{"compound": "Li2PbGeTe4", "space_group": "I-42m", "method": "PBEsol", "volume per atom [Å³/atom]": 29}
{"compound": "Li8Sr8Mg2Ga8Al13SiN31", "space_group": "#1", "method": "r2SCAN", "volume per atom [Å³/atom]": 12}